crystal; symmetry; functional; formation energy from the elements [eV/atom]
CuGe2P3; Cc; DFT-r2SCAN; -0.14